Computed values

According to r²SCAN+rVV10, a (101)-oriented α-AgSbS2 surface (C2/c) has a surface energy γ of 0.41 J m⁻². At the r²SCAN level, the (101) surface of Sc3Se (Pnma) shows a surface energy γ of 1.18 J m⁻². At the r²SCAN level, a (131)-oriented Ni5Si surface (Cmmm) shows a surface energy γ of 2.05 J m⁻². According to r²SCAN+rVV10, a (100)-oriented SrRhBi2 surface (P4/nmm) has a surface energy γ of 0.64 J m⁻². According to r²SCAN, a (210)-oriented Ta2PtBe2 surface (P4/mbm) has a surface energy γ of 3.23 J m⁻². At the r²SCAN level, a (110)-oriented AgAuSe surface (C2/m) (remark: perhaps lowered by a distortion) shows a surface energy γ of 0.52 J m⁻². According to r²SCAN, a (110)-oriented ZnBeO2 surface (Pna21) has a surface energy γ of 1.33 J m⁻². According to r²SCAN, a (023)-oriented BaGa2Se4 surface (Cccm) (remark: may be polar) has a surface energy γ of 0.41 J m⁻². According to r²SCAN+rVV10, a (110)-oriented CdZn4Te4Se surface (Imm2) has a surface energy γ of 0.60 J m⁻². At the r²SCAN+rVV10 level, a (21-34)-oriented BiInTe2 surface (R-3m) shows a surface energy γ of 0.42 J m⁻². According to r²SCAN, the (20-21) surface of Ni7B3 (P63mc) (no spin) has a surface energy γ of 2.56 J m⁻². At the r²SCAN+rVV10 level, a (112)-oriented Rb2MgBr4 surface (I4/mmm) shows a surface energy γ of 0.28 J m⁻².